{"compound": "Mo(CO)6 on Si-CH3-terminated α-cristobalite SiO2(101) (4.9 Si-CH3 per nm²)", "system": "0.61 intact molecules per nm²", "method": "ωB97M-V//r2SCAN+rVV10", "remark": "not checked against measurements", "adsorption energy (negative if bound) [eV]": -0.43}
{"compound": "EtI adsorbed on Si(100)-(2×1), with one Cl on each dimer atom", "system": "0.85 intact molecules per nm²", "method": "ωB97M-V//r2SCAN+rVV10", "remark": "not checked against measurements", "adsorption energy (negative if bound) [eV]": -0.32}
{"compound": "CH4 adsorbed on the fluorinated α-Al2O3(0001) surface with a bridging F density of 15.3 nm⁻²", "system": "0.73 intact molecules per nm²", "method": "RPA+rSE@PBEsol//r2SCAN+rVV10", "remark": "not checked against measurements", "adsorption energy (negative if bound) [eV]": -0.09}
{"compound": "Ru(0001) with adsorbed TaCl5 and no other surface species or termination layer", "system": "0.99 intact molecules per nm²", "method": "rev-vdW-DF2", "remark": "the same calculation in r2SCAN+rVV10 missed its lab check", "adsorption energy (negative if bound) [eV]": -3.57}
{"compound": "pyridine adsorbed on aminated monoclinic HfO2(001), with 3.8 bridging NH2 and 3.8 bridging OH per nm²", "system": "coverage 0.95 per nm², intact", "method": "rev-vdW-DF2//r2SCAN+rVV10", "remark": "not checked against measurements; the surface is metastable, as it has a lower form", "adsorption energy (negative if bound) [eV]": -0.73}